Calculated properties

aqueous cleavage of the Si-O bond of Si(OSi(OH)3)2(OH)-OSi(OH)3 (a cluster model of SiO2) by H3PO4, 3 extra explicit H2O, [etchant] = 1 M, associative pathway by r2SCAN-D4/SMD//B3LYP-D4 (remark: this method missed its lab check; the change with temperature is unreliable) -> per-bond log10 TST rate (rate in s⁻¹) for 1 M etchant at T = 80 °C 2.0, per-bond log10 TST rate (rate in s⁻¹) for 1 M etchant at T = 160 °C 1.5
hydrolysis of the Si–Si bond in the SiGe cluster model Si(OH)3-Si(GeH3)3 in aqueous solution, in neat water with 3 additional explicit waters, direct route without adduct formation by r2SCAN-D4/SMD//B3LYP-D4 (remark: this method missed its lab check; the change with temperature is unreliable) -> log10 of the Eyring rate constant per bond (s⁻¹) in pure water at 80 °C 0.6, log10 of the Eyring rate constant per bond (s⁻¹) in pure water at 160 °C 1.2
aqueous oxidation of the Ge-H bond of GeH(SiH3)2-H (a SiGe cluster model) by H2O2 with NH3, extra explicit H2O: 3, etchant: 1 M and preassociated, oxidation: single-step by PBE0-D3(BJ)/SMD//B3LYP-D4 (remark: this method missed its lab check; the change with temperature is unreliable; B3LYP-D4 and ωB97M-V disagree, so the saddle may be misplaced; ωB97M-V's barriers for Ge and SiGe are far above those from measured etch rates) -> log10 k (Eyring, per bond, k in s⁻¹, 80 °C, 1 M preassociated etchant) -7.5
the aqueous cleavage of the Sn-O bond of Sn(OH)3-OSn(OH)3 (a cluster model of SnO2) by acid hydrolysis with H3O⁺, 3 further explicit waters, etchant at 1 mol/L, hydrolysis by PBE0-D3(BJ)/SMD//B3LYP-D4 (remark: this method missed its lab check; the change with temperature is unreliable; the metal has fewer neighbors than in many solids, so may react far more easily than its film; the metal may hold too few waters; ωB97M-V's barriers on metals are below measured ones; forms with a further bridge, which can be much lower, were left out) -> per-bond log10 TST rate (rate in s⁻¹) for 1 M etchant at T = 80 °C 6.7, per-bond log10 TST rate (rate in s⁻¹) for 1 M etchant at T = 160 °C 7.6
the aqueous cleavage of the In-P bond of In(OH)2(H2O)-PH2 (a cluster model of InP) by HF, no further explicit waters, etchant at 1 mol/L, a path on which the metal first binds the new group by r2SCAN-D4/SMD//B3LYP-D4 (remark: this method missed its lab check; the change with temperature is unreliable; the metal has fewer neighbors than in many solids, so may react far more easily than its film; the metal may hold too few waters; ωB97M-V's barriers on metals are below measured ones) -> per-bond log10 TST rate (rate in s⁻¹) for 1 M etchant at T = 80 °C -1.5
aq. Br2 oxidation of In(OH)2(H2O)-AsH2 (In-As bond, InAs cluster model), microsolvated by 3 additional H2O, c(etchant) = 1 mol/L, oxidation in multiple steps by r2SCAN-D4/SMD//B3LYP-D4 (remark: this method missed its lab check; the change with temperature is unreliable; rough, as its top isn't a saddle; the metal has fewer neighbors than in many solids, so may react far more easily than its film; the metal may hold too few waters; ωB97M-V's barriers on metals are below measured ones) -> per-bond log10 TST rate (rate in s⁻¹) for 1 M etchant at T = 80 °C 10.8
H3PO4-induced splitting of Si(OSiH3)F2-OSiH3 (SiO2 model cluster) at its Si–O bond under aqueous conditions, without additional explicit water molecules, etchant 1 mol L⁻¹, associative route by DLPNO-CCSD(T)/CBS//B3LYP-D4 plus ωB97M-V/SMD solvation (remark: this method missed its lab check; the change with temperature is unreliable) -> per-bond log10 TST rate (rate in s⁻¹) for 1 M etchant at T = 80 °C 0.3, per-bond log10 TST rate (rate in s⁻¹) for 1 M etchant at T = 160 °C 0.8
aqueous cleavage of the Sc-N bond of ScCl2(H2O)-NHSc(OH)2(H2O) (a cluster model of ScN) by H2O2 (keeping its O-O bond), microsolvated by 3 extra waters, 1 mol/L etchant, metal binds the entering ligand first by LC-ωPBE-D3(BJ)/SMD//B3LYP-D4 (remark: this method missed its lab check; the change with temperature is unreliable; rough, as its top isn't a saddle; the metal has fewer neighbors than in many solids, so may react far more easily than its film; the metal may hold too few waters; ωB97M-V's barriers on metals are below measured ones; forms with a further bridge, which can be much lower, were left out) -> per-bond log10 TST rate (rate in s⁻¹) for 1 M etchant at T = 80 °C 3.8